## methylated amorphous SiO2 with 2.8 × 10¹⁴ Si-CH3/cm² and 1.4 × 10¹⁴ OH/cm² (SiOCH model), reaction CoCp(CO)2 → Co(C5H5)(CO)* + CO (CoCp(CO)2 = dicarbonyl(cyclopentadienyl)cobalt) at a full inhibitor layer of bis(dimethylamino)dimethylsilane (bound by SiMe2(NMe2)2 + H* → SiC4H12N* + C2H7N; 0.7 per nm²), 1.45 nm² periodic slab, gas held at 10 Pa
transition-state theory on r²SCAN+rVV10 results
remark: not checked against measurements; one patch of a glass that a learned potential made; the slab may have a lower form; with estimated vibrations
log10 of the site-normalised net rate (s⁻¹) at 150 °C, parallel reactions not considered: -24.4
log10 of the site-normalised net rate (s⁻¹) at 250 °C, parallel reactions not considered: -19.9
log10 of the site-normalised net rate (s⁻¹) at 350 °C, parallel reactions not considered: -16.8

## amorphous Si3N4 with surface densities of 4.3 NH2 and 4.3 NH per nm², reaction N-H* + SiH4 → N-SiH3* + H2, 1.16 nm² periodic slab, gas held at 10 Pa
transition-state theory on rev-vdW-DF2//r²SCAN+rVV10 results
remark: this method missed its lab check on sticking probabilities; its edge-sharing tetrahedra may be unusually reactive; one patch of a glass that a learned potential made; the saddle may be that of another motion; the slab has a lower form
log10 of the site-normalised net rate (s⁻¹) at 150 °C, parallel reactions not considered: -13.2
log10 of the site-normalised net rate (s⁻¹) at 250 °C, parallel reactions not considered: -10.5
log10 of the site-normalised net rate (s⁻¹) at 350 °C, parallel reactions not considered: -8.7
log10 of the site-normalised net rate (s⁻¹) at 450 °C, parallel reactions not considered: -7.4